First-principles data

With HSE, we obtain for a vacant O site with NH introduced, near the interface of amorphous SiO2 on amorphous InGaZnO4 (0.3 Å into the amorphous SiO2 from interface 1) (remark: one site in one model; the passivant doesn't stay bonded at the defect; includes a wider rearrangement of the stack; an unsure charge correction; this method missed its lab check) an E_t − E_v (+6/+3), a-InGaZnO4 of 1.03 eV.
Calculations on nitrogen on the oxygen site with added hydrogen near the interface of a-Al2O3 on a-InGaZnO4 (2.7 Å into the amorphous Al2O3 from interface 1) with TASK (remark: one site in one model; one charge is only metastable; the glass itself may hold the carrier; the passivant doesn't stay bonded at the defect; includes a wider rearrangement of the stack; the same calculation in HSE06 missed its lab check) yield an E_t − E_v (+2/+1), a-InGaZnO4 of 0.18 eV.
Calculations on interstitial O near the interface of amorphous HfO2 on amorphous InGaZnO4 (0.8 Å into the amorphous InGaZnO4 from interface 2, bonded to 1 Hf + 1 In + 1 O at charge +1, bonded to 1 Ga + 2 Hf at charge -2) with TASK (remark: one site in one model; the glass itself may hold the carrier; includes a wider rearrangement of the stack; not converged with the cell's size; the same calculation in HSE06 missed its lab check) yield an E_t − E_v (0/-2), a-InGaZnO4 of 1.84 eV.